DFT results

a-In–Ga–Zn–O with cation ratio In:Ga:Zn = 1:1:4, Zn atom (neighbours O at 1.94, 1.99 and 2.01 Å; H at 1.67 Å; nearest metal Zn at 2.76 Å; 1.67 Å from the defect) at interstitial H (charge -1; as H on metal; nearest metals Zn at 1.7 Å, Zn at 1.7 Å, In at 2.8 Å, Ga at 3.0 Å and Zn at 3.4 Å); DFT (r2SCAN) (remark: such values missed their lab check; a learned potential made the glass; usually not the lowest form at this charge; the sign means little, as η is near 1); ⁶⁷Zn NMR quadrupolar coupling parameter C_Q 9.9 MHz; quadrupolar asymmetry 0.97
amorphous InGaZnO4 of low density (4.75 g/cm³), H atom (neighbours Ga at 1.56 Å (which has 3 O); nearest O at 2.65 and 2.73 Å) at interstitial H (charge -1; as H on metal; nearest metals Ga at 1.6 Å, Zn at 2.4 Å, Ga at 3.3 Å, Zn at 3.4 Å and Zn at 3.5 Å); HSE06 on r2SCAN geometries (remark: such values missed their lab check, which had only other elements; a learned potential made the glass; usually not the lowest form at this charge); ²H quadrupolar coupling constant (C_Q) 0.069 MHz; quadrupolar asymmetry 0.10
a-WO3 with 4.1 OH/nm² (W native oxide model), reaction OH* + BuSH → SBu* + H2O (BuSH = butanethiol), 1.46 nm² slab cell, gas phase at 10 Pa; transition-state theory on HSE06-D3(BJ)//r2SCAN+rVV10 (remark: r2SCAN+rVV10 missed its lab check on sticking probabilities; an upper limit; from a constrained structure, not a true saddle; one patch of a glass that a learned potential made; with estimated vibrations); log10 of the net rate per site in s⁻¹ at 150 °C, for this reaction in the absence of competing ones -7.9; log10 of the net rate per site in s⁻¹ at 250 °C, for this reaction in the absence of competing ones -6.4; log10 of the net rate per site in s⁻¹ at 350 °C, for this reaction in the absence of competing ones -5.4; log10 of the net rate per site in s⁻¹ at 450 °C, for this reaction in the absence of competing ones -4.6
fluorinated α-Al2O3(0001), with 15.3 bridging F per nm², etch step *AlF3 + HF(g) → *AlF3-F + H (on 1 O) (HF splitting its H-F bond), cell area 1.37 nm²; HSE06-D3(BJ)//r2SCAN+rVV10 (remark: not checked against measurements; a surface atom is also pulled from its site; the reacting atom has left the lattice); E(product) − E(separated reactants) 0.43 eV
bond cleavage in Mo(NH)I* yielding Mo(NH)* and I* on the Mo/N-terminated (001) facet of β-phase Mo2N; RPBE//rev-vdW-DF2 (remark: the program warned about an electronic state); reaction barrier measured from the adsorbed reactant 0.54 eV
a-In–Ga–Zn–O with cation ratio In:Ga:Zn = 1:2:1, O atom (bonded to 2 Ga and 1 Zn; 3.15 Å from the defect) at interstitial H (charge +1; as a hydroxyl; nearest metals Ga at 2.4 Å, Ga at 2.4 Å, Ga at 2.7 Å, Ga at 2.8 Å and Ga at 3.2 Å); DFT (r2SCAN) (remark: not checked against measurements; a learned potential made the glass; includes a lasting rearrangement of the glass; without the cell's charged background, about 0.2 eV higher per unit of positive charge; with the core hole its sign may differ); O 1s XPS binding energy shift (initial-state approximation) referenced to the mean of all O sites in the defect-free film 0.33 eV; defect-induced initial-state shift in the O 1s binding energy of the same atom 0.26 eV
NiCl2(10-14), ligand transfer Cl* + Si(CH3)3(NMe2) → NMe2* + SiCl(CH3)3, which hands NMe2 to a top Ni atom (originally bonded to 5 Cl), 1.44 nm² cell; rev-vdW-DF2//r2SCAN+rVV10 (remark: r2SCAN+rVV10 missed its lab check on barriers; includes a rearrangement after desorption; its electronic state is in doubt); maximum energy climb along the path through desorption, from any state to a later one 1.61 eV
amorphous SiO2 with 4.1×10¹⁴ OH/cm², (dimethylamino)trimethylsilane adsorbed, 1.45 nm² slab cell, gas phase at 10 Pa; transition-state theory on ωB97M-V//r2SCAN+rVV10 (remark: not checked against measurements; one patch of a glass that a learned potential made; the slab has a lower form); log10(θ) at adsorption-desorption equilibrium for the intact molecule, 250 °C, reactions ignored -4.8
copper dialuminide (CuAl2) (I4/mcm, No. 140), (301) surface plane, outer planes as cut: Cu/Al/Al/Cu at depths of 0.0/0.4/0.5/0.9 Å, axes: 6.0 × 6.0 × 4.9 Å; optB88-vdW//rev-vdW-DF2 (remark: not checked against measurements); vacuum work function 4.31 eV
an adlayer of dmbd on Ru(10-15), 1.35 nm² cell, dmbd: 2,3-dimethylbutadiene; optB88-vdW//rev-vdW-DF2 (remark: not checked against measurements); ΔE_ads per adsorbate (mean, 0.7 nm^-2, negative = exothermic) -3.10 eV; ΔE_ads per adsorbate (mean, 1.5 nm^-2, negative = exothermic) -2.98 eV; ΔE_ads per adsorbate (mean, 2.2 nm^-2, negative = exothermic) -2.50 eV; ΔE_ads per adsorbate (mean, 3.0 nm^-2, negative = exothermic) -2.22 eV
electron-impact cracking of CrCl3 gas to CrCl2⁺ + Cl + 2e⁻; ωB97M-V//ωB97X-D3(BJ) (remark: not checked against measurements); Eth (thermochemical, 0 K) 12.64 eV
substitutional N at the O site in a-InGaZnO with In:Ga:Zn = 3:2:1, O site originally coordinated by two Ga at 1.98 and 2.11 Å and two In at 2.12 and 2.19 Å; HSE06 (relaxed in HSE06) (remark: a learned potential made the glass; not checked against measurements, and a related check on crystals missed; one site in one model); E_CBM - E(+1/0) 1.14 eV; E_CBM - E(0/-1) 1.09 eV; E(+1/-1) - E_VBM 1.38 eV; E(+1/0) - E_VBM 1.36 eV; E(0/-1) - E_VBM 1.41 eV
the second transition state in the aqueous cleavage of the Hf-N bond of Hf(OH)3-NH2 (a cluster model of the oxidised surface of a nitride of Hf) by HF, 3 further explicit waters, etchant at 1 mol/L, a path on which the metal first binds the new group; at this point: Hf-N breaks; B3LYP-D4/C-PCM; Hf–N(leaving group) distance 3.146 Å; imaginary-mode frequency νi (magnitude) 102 cm^-1
germanium (Ge), phosphorus on a lattice site complexed with silicon on a lattice site, defect charge +1, lattice constants taken from experiment; DFT (r2SCAN) (remark: such values missed their lab check; one k-point can split like atoms by about 0.3 eV); initial-state ΔEB(Ge 2p) w.r.t. perfect crystal (avg. of 3 atoms at r = 3.0 Å from defect center, lower-valued of 2 site types at this r) 0.22 eV; mean Ge 2p BE shift vs. defect-free bulk in the initial-state approximation (3 atoms 3.0 Å from the defect centre, higher-valued of 2 groups at this distance) 0.67 eV; initial-state ΔEB(Ge 2p) w.r.t. perfect crystal (avg. of 2 atoms at r = 4.2 Å from defect center, lower-valued of 2 site types at this r) 0.18 eV; mean Ge 2p BE shift vs. defect-free bulk in the initial-state approximation (6 atoms 4.2 Å from the defect centre, higher-valued of 2 groups at this distance) 0.24 eV; Ge 2p ΔBE (initial state, defective minus perfect crystal, 3-atom average at 5.0 Å from the defect center) 0.26 eV
oxygen vacancy (V_O) close to the interface between amorphous HfO2 and amorphous InGaZn4O7, 1.8 Å into the amorphous HfO2 from interface 1, total charge 0, reaction: the O vacancy + H2 → 2 H on its cations; HISS + transition-state theory with a kT/h prefactor (remark: one path at one site in one model; may include a change elsewhere in the stack; not checked against measurements); base-10 logarithm of the reverse rate constant (s⁻¹) including zero-point energy at 125 °C -10.4; base-10 logarithm of the reverse rate constant (s⁻¹) including zero-point energy at 400 °C -0.7
reaction NH2* + NH* → NH3* + N* on Hf/N-terminated HfN(100); harmonic transition-state theory on r2SCAN+rVV10//rev-vdW-DF2 (remark: the same calculation in rev-vdW-DF2 missed its lab check on barriers; the program warned about an electronic state); log10 of the forward rate constant in s⁻¹ at 200 °C, per site at unit coverages -2.9; log10 of the forward rate constant in s⁻¹ at 300 °C, per site at unit coverages 0.1; log10 of the forward rate constant in s⁻¹ at 400 °C, per site at unit coverages 2.2